Calculated properties

r2SCAN+SOC predicts that the (100) surface of BaPdSiGe2 in I4mm (4.5 Å film) has a theoretical E_gap of 0.00 eV.